formula  space group  system  functional  remark  result
Sn-substituted anatase TiO2 (2 Sn on Ti sites per 8 formula units)  -  one SQS supercell relaxed to zero stress, C2/m symmetry, parent anatase axes, a ≤ b  PBEsol  not checked against measurements  a-axis length 3.799 Å; unit-cell dimension b 3.825 Å; c lattice parameter 9.888 Å; V/f.u. 35.93 Å³
HfO2 (polar orthorhombic, No. 29) doped with La and Nb on 6.25% and 6.25% of the cation sites respectively  -  (001) film, 0% biaxial strain, one Hf28La2Nb2O64 SQS  PBEsol  not checked against measurements  cell length a 5.252 Å; cell length b 5.056 Å; c-axis lattice constant 5.078 Å
Zr2Ni3Si4  #64  lattice constants a < c < b  r²SCAN  -  cell length a 5.179 Å; unit cell dimension b 13.700 Å; c lattice constant 6.861 Å
polar orthorhombic (Pca21) ZrO2 with Al on 12.5% of the cation sites and F on 6.25% of the anion sites  -  stress-free, one quasi-random Zr28Al4O60F4 cell  PBEsol  not checked against measurements; the polar phase is strongly distorted; a more distorted form of the stress-free polar phase is lower  cell length a 5.298 Å; cell length b 5.001 Å; c-axis lattice constant 5.060 Å